- Cs₂KInBr₃Cl in Pm, No. 6: revTPSS (remark: doubtful: it includes the strain energy of another functional's geometry) enthalpy of mixing ΔH_mix from the P2/m end members Cs₂KInBr₄ and Cs₂KInCl₄ 1.010 meV per atom